Calculated properties

Within PET-OMat-S (machine-learned potential), neutral zinc on the scandium site (4-fold site) in ZnSc2O4 in No. 160 (28-atom cell, μi = μi(pure element)) is found to have a defect formation energy of 6.33 eV.